Calculated properties

Formula & Symmetry & Theory & Result \\
\hline
La3AgO & Cmcm & r2SCAN+rVV10 & Bader volume averaged over La sites 26.7 Å^3; Bader volume averaged over Ag sites 33.1 Å^3; Bader volume averaged over O sites 13.2 Å^3 \\
Ba3NbP3O & Pnma & r2SCAN+rVV10 & Bader volume averaged over Ba sites 28.9 Å^3; Bader volume averaged over Nb sites 16.1 Å^3; Bader volume averaged over P sites 40.3 Å^3; Bader volume averaged over O sites 16.5 Å^3 \\
Cl12 La7 Zn1 & R-3, No. 148 & r2SCAN+rVV10 & Bader volume averaged over La sites 23.7 Å^3; Bader volume averaged over Zn sites 32.3 Å^3; Bader volume averaged over Cl sites 32.7 Å^3 \\
Ca3 Co2 Ga7 & Cmmm, No. 65 & r2SCAN & Bader volume averaged over Ca sites 14.3 Å^3; Bader volume averaged over Co sites 15.2 Å^3; Bader volume averaged over Ga sites 22.3 Å^3 \\
diamminecadmium chloride & C2/m, No. 12 & r2SCAN+rVV10 & Bader volume averaged over Cd sites 15.9 Å^3; Bader volume averaged over N sites 15.8 Å^3; Bader volume averaged over H sites 3.6 Å^3; Bader volume averaged over Cl sites 30.6 Å^3 \\
BaAg9Zn3 & C2/m & r2SCAN & Bader volume averaged over Ba sites 24.7 Å^3; Bader volume averaged over Ag sites 19.5 Å^3; Bader volume averaged over Zn sites 14.6 Å^3 \\
Ag3 F6 I2 Ta1 & C2/m, No. 12 & r2SCAN & Bader volume averaged over Ag sites 23.6 Å^3; Bader volume averaged over Ta sites 8.7 Å^3; Bader volume averaged over I sites 39.9 Å^3; Bader volume averaged over F sites 15.8 Å^3 \\
Fe1 Ru1 Ta1 Ti1 & P4mm, No. 99 & r2SCAN & Bader volume averaged over Ti sites 9.7 Å^3; Bader volume averaged over Ta sites 14.0 Å^3; Bader volume averaged over Fe sites 15.1 Å^3; Bader volume averaged over Ru sites 19.1 Å^3 \\
Lu1 O6 Ru1 Sr2 & P2_1/c, No. 14 & r2SCAN & Bader volume averaged over Sr sites 16.3 Å^3; Bader volume averaged over Lu sites 11.3 Å^3; Bader volume averaged over Ru sites 9.7 Å^3; Bader volume averaged over O sites 13.3 Å^3 \\
Pt3IrTe8 & C2/m & r2SCAN+rVV10 & Bader volume averaged over Pt sites 21.1 Å^3; Bader volume averaged over Ir sites 20.3 Å^3; Bader volume averaged over Te sites 26.8 Å^3 \\
S1 Se1 Sn1 Sr1 & Pmm2, No. 25 & r2SCAN+rVV10 & Bader volume averaged over Sr sites 19.0 Å^3; Bader volume averaged over Sn sites 25.5 Å^3; Bader volume averaged over Se sites 36.2 Å^3; Bader volume averaged over S sites 31.5 Å^3 \\
PdPt8Al2 & C2/m & r2SCAN & Bader volume averaged over Pd sites 14.3 Å^3; Bader volume averaged over Pt sites 17.6 Å^3; Bader volume averaged over Al sites 4.6 Å^3 \\
CaCoTeO6 & Cc & r2SCAN+U & Bader volume averaged over Ca sites 12.3 Å^3; Bader volume averaged over Co sites 6.7 Å^3; Bader volume averaged over Te sites 8.5 Å^3; Bader volume averaged over O sites 13.7 Å^3 \\
Ga2 Hg1 Po4 & I-4, No. 82 & r2SCAN+rVV10 & Bader volume averaged over Hg sites 31.1 Å^3; Bader volume averaged over Ga sites 21.0 Å^3; Bader volume averaged over Po sites 42.2 Å^3 \\
Al2 Si1 Te6 & C2/c, No. 15 & r2SCAN+rVV10 & Bader volume averaged over Al sites 8.9 Å^3; Bader volume averaged over Si sites 16.4 Å^3; Bader volume averaged over Te sites 45.3 Å^3 \\
Cl1 I1 Pt1 Te1 & P2_1/m, No. 11 & r2SCAN+rVV10 & Bader volume averaged over Pt sites 20.8 Å^3; Bader volume averaged over Te sites 23.2 Å^3; Bader volume averaged over I sites 31.4 Å^3; Bader volume averaged over Cl sites 28.3 Å^3 \\
Ag12 Mg3 Zn1 & P4/mmm, No. 123 & r2SCAN & Bader volume averaged over Mg sites 6.2 Å^3; Bader volume averaged over Ag sites 20.3 Å^3; Bader volume averaged over Zn sites 14.0 Å^3 \\
MoAlB MAB phase & - & r2SCAN & Bader volume averaged over Mo sites 16.7 Å^3; Bader volume averaged over Al sites 8.9 Å^3; Bader volume averaged over B sites 9.0 Å^3 \\
Ba2 In2 Sn3 & C2/m, No. 12 & r2SCAN & Bader volume averaged over Ba sites 29.7 Å^3; Bader volume averaged over In sites 31.4 Å^3; Bader volume averaged over Sn sites 35.2 Å^3 \\
Cl1 Mo1 O4 Yb1 & P-1, No. 2 & r2SCAN & Bader volume averaged over Yb sites 12.6 Å^3; Bader volume averaged over Mo sites 10.7 Å^3; Bader volume averaged over O sites 15.9 Å^3; Bader volume averaged over Cl sites 30.0 Å^3 \\
K2Pd2NpS4 & C2/m & r2SCAN & Bader volume averaged over K sites 21.3 Å^3; Bader volume averaged over Pd sites 18.4 Å^3; Bader volume averaged over Np sites 19.0 Å^3; Bader volume averaged over S sites 28.2 Å^3 \\
B2 O6 Sb1 Tl1 & Cc, No. 9 & r2SCAN & Bader volume averaged over Tl sites 26.5 Å^3; Bader volume averaged over Sb sites 8.7 Å^3; Bader volume averaged over B sites 1.6 Å^3; Bader volume averaged over O sites 14.9 Å^3 \\
Br6 Li1 Na1 Pb2 & R3, No. 146 & r2SCAN+rVV10 & Bader volume averaged over Na sites 9.2 Å^3; Bader volume averaged over Li sites 4.0 Å^3; Bader volume averaged over Pb sites 26.2 Å^3; Bader volume averaged over Br sites 39.6 Å^3 \\
Eu2 Pb1 S3 & P-3m1, No. 164 & r2SCAN+rVV10 & Bader volume averaged over Pb sites 24.6 Å^3; Bader volume averaged over Eu sites 19.8 Å^3; Bader volume averaged over S sites 29.8 Å^3 \\